r²SCAN+rVV10 gives the reaction P-O + NH3 → P-NH2 + H-O of one molecule with one P-O bond in borophosphosilicate glass with a 3:2:14 molar ratio of boron to phosphorus to silicon (model composition Si₂₈B₆P₄O₇₅) (at one 1.58 Å bond picked as typical, with the attacked P bonded to 4 O, and the leaving O to 1 B and 1 P at an angle of 140° to the bond, with the molecule beside it, before it reacts) (remark: the glass is a bond-switching model; other bonds change too) a P–O distance for the scissile bond (attacked to departing atom) of 1.56 Å, a d(P–N) between the attacked atom and the N from the molecule of 2.96 Å, a r(N_mol···H_transferred) of 1.02 Å and an O···H distance (leaving atom to transferred atom) of 3.34 Å.